Relaxed structures from a DFT study of interstitial Cu near the interface of amorphous Al2O3 on amorphous InGa3Zn2O8

They can include metastable forms and reference structures, such as a clean host or a free molecule. Learned potentials proposed many of the starting structures, and made any amorphous part.

A periodic cell (Al104CuGa60In20O316Zn40, charge +1), relaxed in HSE06:
541
Lattice="11 11 0 -11 11 0 0 0 25.3497" pbc="T T T"
Ga -2.622 14.691 0.044
Ga -2.638 3.927 0.196
O -3.17 9.356 0.217
O 7.932 9.365 0.172
O 0.275 9.992 0.276
In 2.476 14.893 0.304
O -1.426 16.158 0.259
O 0.345 20.966 0.269
In 2.541 3.908 0.355
Zn -3.731 11.22 0.546
O -5.404 7.176 0.645
Zn 7.563 11.293 0.682
Zn -7.363 11.745 0.659
Zn 3.567 11.748 0.673
Ga -1.437 9.142 0.946
Ga -5.386 16.113 0.929
Ga 5.525 16.22 0.94
Ga -1.354 20.111 0.908
O 3.785 5.508 0.98
O 6.379 6.997 0.975
Ga 3.215 7.285 0.988
Cu -2.794 17.267 1.026
Ga 3.508 18.333 0.962
O -2.098 5.5 1.123
O -5.258 14.128 1.149
O 3.678 16.454 1.133
In -0.097 6.203 1.207
O 1.422 7.75 1.186
O 5.811 14.205 1.183
In 0.188 17.247 1.245
O 1.613 18.831 1.205
O -1.991 2.873 1.575
Zn -0.043 2.934 1.647
O 0.366 1.045 1.725
O -7.638 10.203 1.749
O 3.272 10.164 1.736
O 0.199 12.156 1.704
O -8.03 13.356 1.66
O 2.961 13.367 1.657
Zn -0.332 14.051 1.711
O -2.31 14.171 1.784
Zn -9.486 9.817 1.864
Zn 1.421 9.799 1.865
O 8.997 10.549 2.142
O -2.027 10.525 2.172
O -4.728 11.358 2.203
O 6.292 11.381 2.161
O 0.728 4.547 2.349
O -1.135 7.804 2.332
O -1.08 18.758 2.252
O 0.659 15.55 2.413
O 4.079 7.755 2.558
Ga -4.944 13.098 2.619
Ga 6.046 13.123 2.6
O -7.03 7.861 2.745
O -5.012 5.535 2.776
Zn -2.707 6.427 2.769
O -4.955 16.305 2.819
Ga 5.767 7.179 3.069
O -3.759 8.011 3.101
Ga -0.722 11.413 3.119
Ga 10.296 11.442 3.108
Zn -2.296 3.688 3.254
Ga -5.38 7.3 3.346
Zn -2.959 15.16 3.278
O 7.323 8.07 3.366
Ga 3.869 10.023 3.44
Ga -8.185 13.047 3.442
Ga 2.797 13.1 3.433
Ga -7.117 9.919 3.468
In -3.702 10.016 3.473
In 7.285 10.111 3.494
O 0.382 9.873 3.561
O 0.404 20.904 3.567
O 4.652 13.565 3.84
Ga -0.191 19.149 3.838
O 1.031 6.793 3.889
Ga -0.252 8.101 3.942
O -6.361 13.524 3.851
O 7.291 13.463 3.912
Zn 4.762 15.599 3.885
O 1.005 17.794 3.92
O -3.79 13.49 4.011
Zn -6.242 15.552 3.994
Ga 1.263 4.883 4.088
O -8.147 11.386 4.128
O 2.825 11.439 4.115
Ga 1.261 15.87 4.107
Zn 2.935 7.164 4.172
O -0.989 1.889 4.259
O -2.301 5.247 4.294
Zn 2.865 18.17 4.304
O -5.566 9.786 4.424
O 5.418 9.9 4.383
O -0.965 12.749 4.362
Zn -2.624 18.065 4.518
O 1.757 2.995 4.561
O 1.755 14.009 4.59
O 3.103 5.24 4.664
O -2.483 16.248 4.717
O 3.11 16.237 4.679
O 2.996 8.963 4.873
O 5.132 7.229 4.977
O -8.032 8.959 5.023
O -2.443 10.664 5
O 8.65 10.737 4.96
Zn 1.6 10.349 5.088
Zn -9.386 10.376 5.133
O -5.882 7.231 5.165
Ga -2.68 12.537 5.207
Ga 8.314 12.574 5.203
O -1.171 19.011 5.421
O -0.937 8.036 5.62
Ga -5.54 13.42 5.567
Ga 5.465 13.479 5.55
O 5.905 15.279 5.605
O -5.174 15.23 5.712
O 0.537 4.722 5.832
Zn -0.297 13.909 5.832
O 0.503 15.716 5.833
Zn -0.28 2.931 5.858
Ga 4.638 8.862 5.862
Ga -6.387 8.867 5.989
O 6.65 12.201 6.108
In -3.194 4.995 6.193
O -4.344 12.178 6.171
Zn 4.775 5.961 6.354
Zn 4.798 16.854 6.422
O -2.236 2.883 6.499
In 2.449 3.848 6.515
In 2.427 14.876 6.53
Zn -0.247 6.355 6.6
O -2.208 13.794 6.568
In -3.304 15.771 6.614
In -1.914 9.538 6.707
In 9.168 9.663 6.71
O 0.637 10.293 6.701
O -6.988 13.396 6.744
O 4.042 13.459 6.73
Zn -0.265 17.271 6.703
O 0.527 21.256 6.677
O 4.532 10.446 6.924
O -6.465 10.445 7.021
O -3.936 9.148 7.249
O 7.13 9.215 7.191
Ga 6.289 10.832 7.331
O 0.957 2.452 7.446
Ga -4.687 10.809 7.383
O 1.346 18.064 7.42
O -1.828 5.752 7.458
O 1.332 7.066 7.501
O 0.951 13.503 7.466
O -1.823 16.785 7.605
O -4.753 17.092 7.631
O 3.643 5.103 7.709
O -4.707 6.004 7.67
O 4.235 8.05 7.669
Zn 1.496 11.641 7.737
O 3.612 16.09 7.744
O -6.805 8.053 7.804
Ga 0.867 8.762 7.791
Zn -9.544 11.562 7.827
Ga 0.877 19.736 7.793
O -2.151 11.194 8.126
O 8.922 11.284 8.129
Ga 4.436 12.922 8.435
O -0.893 19.72 8.369
O -0.879 8.833 8.467
Ga -6.553 12.91 8.455
In -2.96 13.128 8.521
In 8.04 13.227 8.473
Ga 3.858 9.777 8.582
Zn 2.884 6.726 8.698
Ga -7.141 9.791 8.696
O -4.889 12.125 8.742
O 6.124 12.165 8.675
O -3.904 14.992 8.74
Zn 2.882 17.69 8.71
In -4.839 7.812 8.804
In 6.177 7.86 8.761
O 3.145 11.719 8.839
O 2.072 9.467 8.94
O -8.988 9.584 8.893
O -7.848 11.745 8.927
Ga -5.65 15.858 8.857
Ga 5.451 15.825 8.964
O -3.876 3.988 9.086
Ga 0.377 2.762 9.217
Zn -2.224 5.145 9.23
Ga 0.357 13.733 9.239
Zn -2.152 16.078 9.348
O -1.351 3.223 9.515
O 5.46 9.712 9.575
O -1.376 14.202 9.569
O 4.476 14.29 9.648
O 0.274 0.899 9.728
O -5.544 9.663 9.68
O 0.258 11.866 9.702
O -6.492 14.306 9.652
O 1.633 3.957 9.837
Ga -1.397 10.921 9.823
O 4.828 6.317 9.93
Ga -1.494 7.904 9.92
Ga 9.596 11.009 9.855
O 1.586 14.954 9.866
Ga -1.526 18.89 9.864
O -6.14 6.285 9.987
O -3.211 7.294 9.973
O -3.245 18.325 9.972
O -0.909 6.236 10.346
Zn 1.953 11.028 10.339
Zn -9.046 11.109 10.423
Zn 6.264 11.256 10.545
O -0.955 17.256 10.456
Zn -4.726 11.209 10.6
O -2.783 12.004 10.582
O 8.197 12.039 10.59
O 2.082 17.919 10.607
O 2.154 6.922 10.666
Ga 3.096 3.345 10.838
Ga 3.075 14.343 10.835
O -1.202 20.471 10.925
O -1.2 9.458 11.004
In 0.764 5.43 11.174
In 0.733 16.393 11.218
O -8.031 9.803 11.356
O 2.996 9.806 11.36
O 2.441 12.737 11.497
O -8.543 12.773 11.58
In -1.864 2.633 11.664
Ga 4.404 6.378 11.739
In -1.835 13.564 11.727
Zn -3.176 17.318 11.745
Zn -3.162 6.329 11.76
Ga 4.449 17.356 11.792
Ga 2.208 8.3 11.933
Ga 2.199 19.268 11.889
O -0.036 3.589 11.98
O 3.567 4.667 12.042
O 3.565 15.656 12.046
O -5.683 11.992 12.103
O 5.326 12.029 12.065
O -0.026 14.534 12.082
O -2.838 15.433 12.107
O -2.806 4.471 12.164
O -4.922 6.922 12.43
O 6.051 6.915 12.391
Zn 3.689 11.156 12.544
Zn -7.302 11.093 12.608
O -0.683 1.136 12.82
O -0.696 12.032 12.826
Ga 1.079 12.521 12.793
Ga -1.15 20.072 12.775
Ga 1.111 1.538 12.876
Ga -1.135 9.099 12.87
O -2.526 18.853 12.934
O 3.499 7.465 13
O -2.499 7.849 12.982
O 0.637 8.326 13.016
O 3.483 18.456 12.99
O 0.618 19.302 12.961
O 0.645 5.655 13.297
O 0.71 16.617 13.3
Ga -4.803 12.838 13.438
Ga 6.195 12.862 13.415
Ga 6.717 8.243 13.523
O 1.986 11.055 13.521
Ga -4.253 8.242 13.575
O -9.022 11.051 13.573
O -2.957 13.09 13.625
O 8.038 13.118 13.621
Al 0.061 4.07 13.698
O -4.994 14.649 13.692
O 5.994 14.667 13.694
Al -3.18 4.096 13.85
Zn 4.141 4.149 13.777
O -4.436 10.033 13.819
O 6.556 10.034 13.781
Al -3.17 15.085 13.819
Zn 4.115 15.133 13.788
Al 0.164 15.046 13.858
O 1.393 13.778 14.035
O 1.29 2.875 14.085
Al 0.723 7.058 14.298
O 9.705 10.037 14.334
Al 0.732 18.047 14.253
O -1.271 10.015 14.461
O -1.45 4.046 14.603
Ga -1.545 11.927 14.599
Ga 9.448 11.969 14.561
O -1.465 15.028 14.586
O -3.496 5.606 14.813
Al 3.763 7.492 14.832
O -3.49 16.599 14.79
Al -7.251 7.505 14.855
O 4.235 5.707 15.034
O 4.209 16.706 15.028
O -5.212 7.611 15.117
O 5.804 7.61 15.097
O -7.609 9.301 15.12
O 3.404 9.298 15.094
O -5.473 12.351 15.141
O 5.541 12.361 15.126
Al -8.978 10.463 15.225
Al 2.043 10.473 15.151
O -0.675 18.271 15.249
O 2.118 6.79 15.283
O -0.646 7.283 15.347
Al 6.502 10.842 15.314
O 2.094 17.813 15.287
Al -4.515 10.834 15.359
O 3.321 3.436 15.505
O 3.321 14.43 15.525
Al -5.116 5.798 15.648
Al -5.096 16.782 15.638
Al -2.211 6.497 15.745
Al -2.21 17.476 15.731
Al 1.513 13.506 15.816
Al -1.05 19.99 15.781
O -0.455 1.917 15.882
Al 1.459 2.534 15.858
Al 2.585 5.129 15.894
O -2.916 11.369 15.93
O 8.103 11.361 15.902
O -0.421 12.912 15.859
O 0.839 15.287 15.851
Al 2.541 16.129 15.862
Al -1.008 8.994 15.969
O 0.727 9.653 16.045
O 0.886 4.296 16.131
O -2.696 8.219 16.109
O 2.336 11.95 16.06
O -8.717 11.983 16.052
O -2.683 19.218 16.09
O 0.626 20.654 16.065
Al -6.188 13.693 16.178
Al 4.832 13.705 16.175
Al -1.131 3.579 16.4
Al -1.13 14.562 16.378
O 5.789 9.806 16.52
O -5.137 15.116 16.497
O 5.855 15.134 16.498
O -5.241 9.788 16.551
Al 6.636 8.213 16.731
Al 4.122 9.363 16.723
Al -4.362 8.216 16.764
Al -6.906 9.344 16.789
O -2.848 2.873 16.945
O -1.95 5.188 16.938
O -1.945 16.179 16.939
O -6.922 7.622 16.997
O 4.131 7.656 17.016
O -2.817 13.863 16.959
O -4.252 6.375 17.192
O -4.234 17.37 17.177
Al -3.613 4.426 17.364
Al -3.608 15.398 17.365
Al -2.949 12.205 17.499
Al 8.064 12.21 17.469
O 2.727 5.322 17.633
O -8.137 10.189 17.585
O 2.629 16.29 17.607
O 2.985 10.197 17.656
O -6.642 12.917 17.652
O 4.405 12.945 17.667
O 1.61 2.546 17.817
Al 1.229 9.628 17.773
O 1.639 13.577 17.774
Al 1.118 20.602 17.82
Al -8.285 12.015 17.919
Al 2.781 12.028 17.916
O -0.703 9.13 18.103
Al 2.917 17.961 18.14
O -0.629 3.47 18.225
Al 1.273 4.356 18.235
Al 2.971 6.992 18.161
O 1.505 7.966 18.241
O -0.573 14.483 18.209
O 6.636 11.613 18.337
O 1.474 18.942 18.271
O -0.696 20.105 18.287
O -4.373 11.619 18.353
Al 1.273 15.34 18.374
O -4.054 8.524 18.491
O 6.934 8.537 18.458
O -1.503 11.841 18.459
O 9.432 11.82 18.514
Al -0.002 1.82 18.574
O 0.22 5.74 18.595
O -10.047 11.221 18.607
O 1.023 11.221 18.595
Al 0.045 12.821 18.554
O 0.207 16.737 18.626
Al -3.638 6.83 18.945
Al -3.666 17.837 18.929
Al -1.429 5.064 18.965
Al -0.141 7.444 18.96
Al -1.438 16.064 18.967
Al -0.171 18.439 19.032
O -3.39 4.787 19.087
O -1.895 6.87 19.093
O -3.409 15.732 19.095
O -1.933 17.84 19.119
Al -5.813 12.51 19.184
Al 5.237 12.559 19.209
Al -1.401 10.288 19.332
Al 6.485 10.069 19.366
Al 9.539 10.268 19.407
O -6.264 9.34 19.518
Al -4.541 10 19.465
O 4.865 9.349 19.722
O -7.561 11.902 19.654
O 3.508 11.935 19.673
O 3.592 17.77 19.738
O 3.566 6.83 19.794
O 1.989 4.269 20.034
O -4.92 6.445 20.111
O 6.058 6.431 20.092
O -5.042 13.874 20.148
O 6.08 13.908 20.115
O 1.967 15.265 20.097
O -2.897 10.178 20.195
O 0.545 1.914 20.28
O 8.029 10.036 20.262
O 0.6 12.918 20.269
Al -6.012 7.842 20.539
Al -9.931 11.171 20.491
Al 1.141 11.162 20.48
Al -4.797 15.67 20.488
Al 6.253 15.7 20.512
O -8.854 9.729 20.585
O 2.258 9.742 20.629
Al -7.16 10.424 20.644
O -5.279 11.396 20.591
O 5.805 11.471 20.639
O -1.128 4.718 20.7
O 0.296 7.516 20.678
Al 5.015 7.821 20.677
Al 3.924 10.502 20.706
O -1.124 15.704 20.717
Al 3.019 5.513 20.805
O -0.415 10.345 20.762
Al 3.075 16.492 20.808
O 0.255 18.441 20.756
O -0.495 21.387 20.831
Al 1.407 3.071 21.209
Al 1.412 14.049 21.303
O 4.469 4.678 21.45
O -4.638 8.748 21.362
O 4.492 15.58 21.36
Al 0.141 5.847 21.538
Al 1.836 8.152 21.546
Al -4.393 12.697 21.453
Al 6.664 12.829 21.467
Al 1.816 19.148 21.536
Al 0.238 16.744 21.601
O 6.341 8.507 21.743
O -2.703 13.233 21.733
O -7.279 8.265 21.82
Al -3.266 9.653 21.845
O 1.895 6.261 21.927
O 3.71 8.125 21.947
Al 7.709 9.514 21.927
Al -2.158 14.975 21.93
O 1.989 17.291 21.921
O -3.706 4.851 22.017
O 8.346 13.309 21.973
O -3.739 15.845 21.987
Al -2.045 4.153 22.126
O 2.83 13.434 22.223
O -8.214 13.458 22.199
O -9.889 11.41 22.292
O 1.148 11.412 22.271
O 0.537 4.01 22.385
O -7.009 10.94 22.468
O 4.025 10.901 22.542
O 0.615 15.047 22.465
Al -0.262 10.229 22.58
Al -6.771 14.369 22.613
Al 4.249 14.39 22.644
Al -0.264 21.192 22.613
O -1.81 9.113 22.704
O -1.766 20.027 22.713
O -1.055 6.084 22.811
O -3.839 11.149 22.774
O -5.287 13.425 22.82
O 5.733 13.447 22.84
O 7.207 11.041 22.893
O 0.902 8.859 23.038
Al -8.418 11.852 23.019
O -0.845 16.959 23.005
O 0.937 19.847 23.043
Al 2.597 11.854 23.057
O -5.879 6.418 23.324
Al -4.325 5.76 23.41
Al -6.702 7.913 23.421
Al -5.527 10.794 23.444
Al -2.325 12.588 23.393
Al -4.284 16.752 23.419
Al -1.656 7.526 23.522
Al 8.52 12.317 23.459
Al -1.512 18.464 23.546
Al 4.311 7.953 23.553
Al 5.488 10.792 23.581
O -1.743 14.46 23.632
O 5.232 6.516 23.79
O -0.934 11.561 23.821
O -1.668 3.801 23.92
O 10.042 11.487 23.884
O -3.207 18.075 23.942
Al 0.093 4.04 24.044
O -3.33 7.124 23.972
O -5.491 9.129 24.037
Al -0.129 15.411 24.093
O 5.471 9.145 24.288
O -6.891 14.442 24.376
O 4.134 14.498 24.399
O -7.985 8.05 24.613
O 2.934 8.065 24.664
O -8.799 11.642 24.69
O 2.103 11.786 24.712
Al -5.232 13.579 24.708
O -4.278 15.487 24.741
O -4.304 4.591 24.802
Al 1.071 8.473 24.782
O -3.367 12.913 24.842
Al 5.775 13.605 24.754
Al 1.204 19.444 24.783
O -5.719 11.806 24.899
O 5.167 11.885 24.918
O 7.594 12.909 24.856
O 0.99 5.202 25.017
O -0.692 7.784 24.996
Al 6.768 8.139 24.985
Al -4.346 8.172 25.003
O 1.173 16.332 24.957
O -0.573 18.787 25.005
O 0.581 2.658 25.05
O 0.354 13.854 25.123
Al 0.474 0.81 25.201
Al 0.379 11.975 25.206
